a (201̄)-oriented Sc₅Te₈ surface in No. 12 was studied in r2SCAN+rVV10, where its work function Φ equals 4.55 eV.

Within r2SCAN meta-GGA, a neutral Cd vacancy in Mg2Cd15Al2Si6O32 in P-1 (Cd-rich) is found to have a formation energy E_f of 3.23 eV.

V_O⁰ in indium(III) borate in No. 190 was studied in r2SCAN meta-GGA, where its vacancy-induced Δμ_tot equals 0.00 Bohr magnetons.

Within r2SCAN+rVV10, BiNaSe₂ in No. 166 is found to have a ΔH_f of -0.86 eV atom⁻¹.

Sn₄CoNi₈Te₈ in No. 194 was studied in r2SCAN meta-GGA, where its ΔH_f equals -0.25 eV atom⁻¹.

Within r2SCAN meta-GGA, Ni₁₃Fe₂Te in No. 123 is found to have a maximum local magnetic moment of 3.20 Bohr magnetons, a net magnetization of 0.94 T, an abs((N_↑ − N_↓)/(N_↑ + N_↓)) at E_F of 74 % and an energy change from FM to the most stable non-FM ordering of 35 meV per magnetic atom.

Within r2SCAN+rVV10, a (310)-oriented sulvanite-type copper tantalum telluride surface (remark: may be polar) is found to have a γ_surf of 0.72 J/m^2.

Within r2SCAN meta-GGA, a (001)-oriented Ti₈La₇Sb₈AsO₄₈ surface in No. 1 (remark: may be polar) is found to have a γ_surf of 1.34 J/m^2.

AuAlO2 in R-3m was studied in r2SCAN meta-GGA, where its magnetization M equals 0.00 Bohr magnetons per atom.

germanium(IV) oxide in No. 205 was studied in HSE06 hybrid DFT, where its magnetization M equals 0.00 Bohr magnetons per atom.

Within r2SCAN meta-GGA, La₃O₈ in No. 8 is found to have a ΔH_f of -2.45 eV atom⁻¹.

Au₅Cu₇ in No. 12 was studied in r2SCAN-L, where its calculated density equals 13.71 g cm⁻³ and its D(E_F) equals 0.29 per eV per atom.

Within DFT (PBEsol), Sc₈C₅F₃ in No. 115 is found to have a ΔH_f of -1.44 eV atom⁻¹.

Zn₇Mg₂₄PbO₃₂ in No. 221 was studied in r2SCAN meta-GGA, where its average volume per atom equals 9.8 A^3/atom.

Within r2SCAN+rVV10, Pb₂Pd₃Te₂ in No. 59 is found to have a bulk elastic modulus of 48 GPa.

Within r2SCAN meta-GGA, a (100)-oriented MoTaTi₂C₄ surface in No. 119 is found to have a γ_surf of 1.65 J/m^2.

Within r2SCAN+rVV10, Sn₄Sc₁₈N₁₇ in No. 166 is found to have an average volume per atom of 13.1 A^3/atom.

Within HSE06 hybrid DFT, SnTi₂O₆ in No. 162 is found to have a calculated energy gap of 3.53 eV.

Be₂Si₂AsP₃ in No. 5 was studied in r2SCAN meta-GGA, where its ΔH_f equals -0.41 eV atom⁻¹.

Within r2SCAN meta-GGA, a (101̄0)-oriented ScAuO₂ surface in No. 194 is found to have a γ_surf of 0.86 J/m^2.

Within r2SCAN meta-GGA, a (111)-oriented lead orthogermanate surface in No. 135 is found to have a γ_surf of 0.36 J/m^2.

Within r2SCAN meta-GGA, a (112̄2)-oriented Mo₂Hf₃Si₃ surface in No. 193 is found to have a γ_surf of 2.32 J/m^2.

Pa₂Pt₂Y₂Ce₇O₂₄ in No. 71 was studied in r2SCAN meta-GGA, where its average volume per atom equals 13.1 A^3/atom.

Within r2SCAN meta-GGA, Hf₃ScKN₅ in No. 160 is found to have a bulk elastic modulus of 172 GPa.